Calculated properties

crystal	space group	system	theory	remark	net magnetization [Bohr magnetons per atom]	lab value
Mn$_{6}$CoNi	P-6m2, no. 187	-	rev-vdW-DF2	-	0.02	-
InVF6	Fm-3m	-	v2-sregTM	-	0.25	-
NiPd$_{4}$In	Cmmm, no. 65	at a pressure of 6 GPa	DFT (PBEsol)	-	0.10	-
FeZnPb$_{2}$O$_{6}$	R3, no. 146	+1.5% uniaxial strain parallel to [0001]	r2SCAN meta-GGA	-	0.41	-
FeNi$_{5}$Al$_{2}$	I4/mmm, no. 139	-	r2SCAN meta-GGA	-	0.52	-
TiVO$_{4}$	Pmc2$_{1}$, no. 26	+1.5% equibiaxial strain in (001)	BLYP	-	0.17	-
MnZrO$_{3}$	R3c, no. 161	+0.75% equibiaxial strain in (0001)	MS2	-	0.00	-
Co2FeSi	P4/mmm	-	PBEsol+SOC	-	1.03	Co2FeSi (L2_1, Fm-3m): saturation moment per atom = 1.477 μB (10.2 K)
Mn$_{2}$MoN	R3m, no. 160	+1% equibiaxial strain in (11-20)	r2SCAN meta-GGA	-	1.11	-
NbCo$_{4}$Ti$_{5}$	P4/mmm, no. 123	at a pressure of 9 GPa	HSE06 hybrid DFT	-	0.35	-
MgPt$_{2}$Ni	P4/mmm, no. 123	ferromagnetic (100) planes stacked antiferromagnetically	HSE06 hybrid DFT	-	0.00	-
ScCo2Sn	P4/mmm	P4/mmm order with 67% unlike pairs	HSE06 hybrid DFT	-	0.26	ScCo2Sn (Fm-3m): saturation moment per atom = 0.255 μB (at 4.2 or 5 K)
Hf$_{2}$CrIr	P4/mmm, no. 123	-	r2SCAN+rVV10	-	0.26	-
GdOH	R-3m, no. 166	+3% biaxial strain in (0001), no Poisson relaxation	r2SCAN meta-GGA	-	2.33	-
UO$_{2}$Br	Cmcm, no. 63	+2.4% uniaxial strain parallel to [100]	B3PW91	-	0.25	-
CoPd4	I4/m	spins alternating (001) planes	r2SCAN meta-GGA	-	0.00	-
Ti$_{5}$Cr$_{3}$C$_{2}$N$_{2}$	C2, no. 5	-	N12	-	0.13	-
trirutile Ta$_{2}$VO$_{6}$	-	-	PBEsol+SOC	not the ground state	0.33	-
WMnFeZn	F-43m, no. 216	-	AM05	-	0.21	-
Gd$_{2}$Mn$_{2}$O$_{7}$	C2/m, no. 12	-	PBEsol+SOC	-	1.81	-
Y$_{2}$Mn$_{3}$RuSi$_{4}$	P-4m2, no. 115	-	PBEsol+SOC	-	0.58	-
CuTi	Pm-3m, no. 221	in the CuHf lattice	WC	-	0.45	-
SrMnSeO6	P312	-	ωB97X	-	0.33	-
Fe3Si4	C2/m	spins ferromagnetic	SCAN	-	0.74	-
W$_{3}$Cr$_{3}$C$_{2}$N$_{4}$	P3m1, no. 156	-	HSE06 hybrid DFT	-	0.62	-
D019 MoCo3	P63/mmc	-1% uniaxial strain along [1-100]	DFT-LDA	-	0.07	-
CMn2	C2/m	spins up-up-down-down	HSE06 hybrid DFT	-	0.00	-
Eu3SnZnTe5	R3m	+1.5% biaxial strain in the (0001) plane	r2SCAN meta-GGA	-	2.10	-
fcc Co	-	-1% uniaxial strain parallel to [001]	r2SCAN meta-GGA	-	1.87	unstrained Co (fcc, Fm-3m): saturation moment per atom = 1.75 μB (0 K)
Fe$_{13}$Ga$_{3}$	Amm2, no. 38	-	r2SCAN meta-GGA	-	2.11	-
Fe$_{6}$GaGe	P4/mmm, no. 123	+3% equibiaxial strain in (001)	rSCAN	-	1.87	-
Mn$_{4}$As$_{3}$	C2/m, no. 12	-	DFT (PBEsol)	not the ground state	1.17	-